| crystal | case | theory | remark | result |
|---|---|---|---|---|
| a-InGaZnO$_{4}$ at a low density of 5.53 g/cm³ | O atom (bonded to 2 In and 1 Ga at 1.82 to 2.20 Å), defect-free, quenched sample 1 | HSE06 on r²SCAN geometries | such values missed their lab check; a learned potential made the glass | ¹⁷O quadrupole coupling C_Q (eQV_zz/h) 4.88 MHz |
| amorphous InGaO_x (In/Ga = 1/1) | O atom (bonded to 1 In and 2 Ga; 3.32 Å from the defect) at an O vacancy (charge 0; the missing O was bonded to 3 In and 1 Ga; nearest metals Ga at 1.8 Å, In at 1.8 Å, In at 2.2 Å, In at 2.5 Å and Ga at 3.3 Å) | r²SCAN | such values missed their lab check; a learned potential made the glass | ¹⁷O quadrupole coupling C_Q (eQV_zz/h) 5.18 MHz; η (EFG) 0.30 |
| amorphous indium gallium zinc oxide with an atomic ratio of In:Ga:Zn = 1:2:1 | O atom (bonded to 1 In and 3 Zn; 2.96 Å from the defect) at interstitial H (charge -1; as a hydroxyl; nearest metals Ga at 2.4 Å, Zn at 2.5 Å, Zn at 2.5 Å, In at 2.6 Å and Ga at 2.8 Å) | HSE06 on r²SCAN geometries | such values missed their lab check; a learned potential made the glass; metals trap two of the electrons, and in HSE06 such forms are almost never as stable as charge +1 | ¹⁷O quadrupole coupling C_Q (eQV_zz/h) 1.03 MHz |
| amorphous GaZnO_x (Ga/Zn = 2/1) | O atom (bonded to 2 Ga and 1 Zn; to 2 Ga and 2 Zn without the defect; 2.89 Å from the defect) at an O vacancy holding one H (charge -1; as H on metal; the missing O was bonded to 2 Ga and 1 Zn; nearest metals Ga at 1.3 Å, Ga at 2.0 Å, Zn at 2.1 Å, Ga at 3.1 Å and Ga at 3.3 Å) | r²SCAN | such values missed their lab check; a learned potential made the glass; metals trap two of the electrons, and in HSE06 such forms are almost never as stable as charge +1; the sign means little, as η is near 1 | ¹⁷O quadrupole coupling C_Q (eQV_zz/h) 4.35 MHz; η (EFG) 0.94 |